[r²SCAN+rVV10] cubic Ac3PbC in Pm-3m: net magnetization = 0.00 μB/atom
[Boltzmann equation in r²SCAN+rVV10] tetragonal magnesium germanium phosphide (MgGeP2) in I-42d: relative coherence contribution to the lattice thermal conductivity at room temperature (BTE, r2SCAN) = 0.95 %, κL anisotropy (max/min) at room temperature from the r²SCAN phonon BTE = 1.15, lowest principal lattice thermal conductivity at room temperature from the phonon Boltzmann equation with r2SCAN force constants = 21.71 W m⁻¹ K⁻¹, average frequency-normalised phonon linewidth at room temperature (Boltzmann transport, r2SCAN) = 0.70 %, average lattice thermal conductivity at room temperature from the Boltzmann transport equation with r2SCAN = 22.76 W m⁻¹ K⁻¹
[r2SCAN meta-GGA] MgRh2Sn in Fm-3m, (221) surface: workfunction = 4.16 eV
[r2SCAN meta-GGA] (1 2 -2) triclinic Pd3Ag6Au2 surface in P-1: γ_surf = 1.06 J/m2
[Boltzmann equation in the hybrid HSE06, with Cd's mass set to 48] orthorhombic CdAsP in I2_12_12_1, temperature: 300, mass of: Cd, mass: 48.0: average κL at room temperature (HSE06 BTE, one element's mass modified) = 6.52 W m⁻¹ K⁻¹, largest principal value of the HSE06 BTE lattice thermal conductivity tensor at room temperature after mass substitution on one element = 9.41 W m⁻¹ K⁻¹, smallest principal value of the HSE06 BTE lattice thermal conductivity tensor at room temperature with the mass of one element artificially altered = 4.70 W m⁻¹ K⁻¹, HSE06 BTE anisotropy factor of κ_lat (max/min over directions) at room temperature with the mass of one atomic species changed = 2.00, mean lattice thermal conductivity κl at room temperature from HSE06 Boltzmann transport, with all elements monoisotopic and one assigned a different mass = 6.56 W m⁻¹ K⁻¹, mean relative phonon linewidth at room temperature (BTE, HSE06, one element's mass changed) = 1.56 %
[r²SCAN+U] (01-12) rhombohedral Bi2CuFeO6 surface in R3: γ_surf = 0.67 J/m2
[r2SCAN meta-GGA] orthorhombic MnPd2 in Pnma: theoretical band gap = 0.00 eV
[strained cells' levels (r²SCAN, without spin-orbit coupling)] zincospiroffite (Zn2Te3O8): electron deformation potential = 1.4 eV
[r²SCAN+rVV10] monoclinic TlAgCd2Se4 in Cm: formation enthalpy = -0.45 eV per atom
[r2SCAN meta-GGA] tetragonal Y2Sc2Ge2O in I4/mmm: net magnetization = 0.23 μB/atom
[r2SCAN meta-GGA] Pr3Mo2N6 in I4/mmm, (103) surface: workfunction = 2.83 eV
[r²SCAN+U] monoclinic Nd2NiMnO6 in P2_1/c: formation enthalpy = -2.80 eV per atom